formula & space group & functional & result \\
\hline
Mg3ZnGe2O8 & R-3m & rigid-ion Morse (force field) & VRH shear modulus G 86.42 GPa; Young's modulus (Voigt–Reuss–Hill average) 222.3 GPa; highest Gamma-point phonon wavenumber of the calculated cell 880.8 1/cm; excess enthalpy over a mechanical mixture of Fd-3m Mg2GeO4 and Fd-3m Zn2GeO4 0.852 meV per atom; VRH Poisson's ratio 0.286; aggregate compressional wave velocity VP 7.796 km s⁻¹ \\
Ba2CuSe3 & Immm, orthorhombic & DFT (PBEsol) & formation enthalpy -1.38 eV/atom \\